Calculated properties

the gas-phase reaction Mo2O4Br4 → 2 MoO2Br2 was studied in ωB97M(2)//PBE0-D3(BJ) (remark: not checked against measurements), where its dissociation enthalpy at 298 K equals 25.2 kJ/mol.
Within CCSD(T)//PBE0-D3(BJ), the gas-phase reaction [Mo(OH)5]2 → 2 Mo(OH)5 (remark: not checked against measurements; a ground state's spin is unsure) is found to have a dissociation enthalpy at 298 K of 92.1 kJ/mol.
the gas-phase reaction Al2(CH3CH(CH2)CH3)6 → 2 Al(CH3CH(CH2)CH3)3 was studied in r²SCAN-D4//PBE0-D3(BJ) (remark: not checked against measurements), where its dissociation enthalpy at 298 K equals 77.6 kJ/mol.
Within r²SCAN-D4//PBE0-D3(BJ), the gas-phase reaction [B(NEt2)3]2 → 2 B(NEt2)3 (remark: not checked against measurements; the dimer is a loose pair) is found to have a dissociation enthalpy at 298 K of 26.9 kJ/mol.
the gas-phase reaction [WOF4]2 → 2 WOF4 was studied in ωB97M-V//PBE0-D3(BJ) (remark: not checked against measurements), where its dissociation enthalpy at 298 K equals 62.0 kJ/mol, its Gibbs energy of reaction at 298 K and 1 bar equals 11 kJ/mol, its Gibbs energy of reaction at 500 K and 1 bar equals -26 kJ/mol and its Gibbs energy of reaction at 700 K and 1 bar equals -62 kJ/mol.
the gas-phase reaction [V(SH)4]2 → 2 V(SH)4 was studied in CCSD(T)//PBE0-D3(BJ) (remark: not checked against measurements; a ground state's spin is unsure; a large T1 diagnostic), where its dissociation enthalpy at 298 K equals 98.2 kJ/mol.
Within ωB97M-V//PBE0-D3(BJ), the gas-phase reaction [AlH2(OtBu)]2 → 2 AlH2(OtBu) (remark: not checked against measurements) is found to have a dissociation enthalpy at 298 K of 261.5 kJ/mol, a Gibbs energy of reaction at 298 K and 1 bar of 196 kJ/mol, a Gibbs energy of reaction at 500 K and 1 bar of 150 kJ/mol and a Gibbs energy of reaction at 700 K and 1 bar of 105 kJ/mol.
Within CCSD(T)//PBE0-D3(BJ), the gas-phase reaction [In(NH2)]2 → 2 In(NH2) (remark: not checked against measurements) is found to have a dissociation enthalpy at 298 K of 118.8 kJ/mol.